Calculated properties

(2×1)-O/W(110) with 1/2 ML of O at 3-fold sites, MoCl5 adsorbed on a full inhibitor layer of aniline (bound by aniline → C6H6N* + ½ H2; 3.5 per nm²), less one molecule per cell,, 1.70 nm² cell / r2SCAN+rVV10 (remark: not checked against measurements) / E_ads of the molecule (negative = bound) -2.49 eV
(2×1)-O/Mo(110) with 1/2 ML of O at 3-fold sites, reaction HfCl4 → HfCl3* + Cl* at a full inhibitor layer of butanethiol (bound by BuSH → C4H9S* + ½ H2; 5.0 per nm²), less one molecule per cell,, 1.82 nm² cell / r2SCAN+rVV10 (remark: not checked against measurements; the inhibitors move aside, over an unknown barrier; the reference layer relaxed to a lower form) / reaction energy from the separated reactants to the adsorbed products -1.01 eV
amorphous SiO2 with 4.1 OH per nm², carrying the product of O-H* + Ru(cymene)(chd) → O-Ru(cymene)(chd·H)*, reaction Ru(cymene)(chd·H)* + H2 → Ru(chd·H)(H2)* + cymene (with further changes of bonds), 1.45 nm² cell, gas at 10 Pa / transition-state theory on HSE06-D3(BJ)//r2SCAN+rVV10 (remark: not checked against measurements; a lower path may exist; one patch of a glass that a learned potential made; other bonds change too; the precursor's own reaction is doubtful; the saddle covers only part of the step; the slab has a lower form; with estimated vibrations) / log10 of the site-normalized net reaction rate in s⁻¹ at 150 °C, with competing channels neglected -9.6 / log10 of the site-normalized net reaction rate in s⁻¹ at 250 °C, with competing channels neglected -6.7 / log10 of the site-normalized net reaction rate in s⁻¹ at 350 °C, with competing channels neglected -4.8 / log10 of the site-normalized net reaction rate in s⁻¹ at 450 °C, with competing channels neglected -3.5
β-Si3N4(0001) with 6.0 OH and 6.0 NH per nm², carrying the product of O-H* + Mo(NtBu)2(NMe2)2 → O-Mo(NtBu)2(NMe2)* + HNMe2, reaction Mo(NtBu)2(NMe2)* + H2 → MoH(NtBu)(NHtBu)(NMe2)*, 1.50 nm² cell, gas at 10 Pa / transition-state theory on optB88-vdW//r2SCAN+rVV10 (remark: not checked against measurements; a lower path may exist; the precursor's own reaction is doubtful; the product can fall back, so it assumes a further step that takes 1 s; the slab has a lower form; with estimated vibrations) / log10 of the site-normalized net reaction rate in s⁻¹ at 150 °C, with competing channels neglected -15.7 / log10 of the site-normalized net reaction rate in s⁻¹ at 250 °C, with competing channels neglected -13.6 / log10 of the site-normalized net reaction rate in s⁻¹ at 350 °C, with competing channels neglected -13.3 / log10 of the site-normalized net reaction rate in s⁻¹ at 450 °C, with competing channels neglected -13.1
clean TiN(100) surface, reaction [CH2O3S]H* + RuO4 → [CH2O3S]ORuO2(OH)* at a full inhibitor layer of methanesulfonic acid (bound by MeSO3H → CH3SO3* + ½ H2; 5.6 per nm²), 1.78 nm² cell / optB88-vdW//r2SCAN+rVV10 (remark: not checked against measurements) / reaction energy from the separated reactants to the adsorbed products -0.78 eV
clean ruthenium (10-10) surface, bis(ethylcyclopentadienyl)ruthenium adsorbed on a full inhibitor layer of aniline (bound by aniline → C6H6N* + ½ H2; 3.3 per nm²), less one molecule per cell,, 0.92 nm² cell, gas at 10 Pa / transition-state theory on rev-vdW-DF2//r2SCAN+rVV10 (remark: not checked against measurements; crowded by its periodic images; its electronic state is in doubt; r2SCAN+rVV10's magnetism here may be an artefact; with estimated vibrations) / lg θeq for molecular adsorption at 250 °C, with no reactions considered -4.5
amorphous MoO3 with 4.1 OH per nm² (a model of molybdenum's native oxide), carrying the product of O-H* + Ru(EtCp)2 → O-Ru(EtCp)* + EtCpH, reaction Ru(EtCp)* + H2 → RuH(EtCp)* + H* (with that H on an atom that held the fragment), 1.46 nm² cell, gas at 10 Pa / transition-state theory on rev-vdW-DF2//r2SCAN+rVV10 (remark: not checked against measurements; from a constrained structure, not a true saddle; one patch of a glass that a learned potential made; the reference surface relaxed to a lower form; with estimated vibrations) / Arrhenius parameter Ea for the rate constant from the adsorbed state at 250 °C 0.79 eV / log10 of the forward rate constant from the adsorbed state (s⁻¹) at 250 °C 3.4 / log10(k_rev/s⁻¹) at 250 °C 7.8 / log10 of the gross forward rate per site in s⁻¹ at 250 °C, not corrected for the reverse reaction -3.9
amorphous Ta2O5 with 4.7 OH per nm² after the reaction O-H* + Mo(PhEt)2 → O-Mo(PhEt)(PhEt·H)*, reaction Mo(PhEt)(PhEt·H)* + H2 → MoH(PhEt)* + PhEt·H2, 1.27 nm² cell, gas at 10 Pa / transition-state theory on r2SCAN+rVV10 (remark: not checked against measurements; a lower path may exist; a structure isn't fully relaxed; includes a rearrangement of the surface; one patch of a glass that a learned potential made; the precursor's own reaction is doubtful; the reference surface isn't in its lowest form; the saddle may be that of another motion; the slab has a lower form; the surface rearranged as it relaxed) / log10 of the site-normalized net reaction rate in s⁻¹ at 150 °C, with competing channels neglected -5.5 / log10 of the site-normalized net reaction rate in s⁻¹ at 250 °C, with competing channels neglected -3.5 / log10 of the site-normalized net reaction rate in s⁻¹ at 350 °C, with competing channels neglected -2.0 / log10 of the site-normalized net reaction rate in s⁻¹ at 450 °C, with competing channels neglected -1.0